AgMgZn (Cmcm) by r2SCAN (remark: doubtful: the cell and its end members may not have kept one structure) -> ΔE_mix vs. P63/mmc AgZn2 and P63/mmc AgMg2 -65.22 meV atom⁻¹
Ag2MgZn3 (Cmcm) by PET-OMAD-S (machine-learned potential) (remark: doubtful: the cell and its end members may not have kept one structure) -> ΔE_mix vs. P63/mmc AgZn2 and P63/mmc AgMg2 -31.53 meV atom⁻¹
Ag2Mg3Zn (P6_3/mmc) by PBEsol (remark: doubtful: the cell and its end members may not have kept one structure) -> ΔE_mix vs. P63/mmc AgZn2 and P63/mmc AgMg2 -62.27 meV atom⁻¹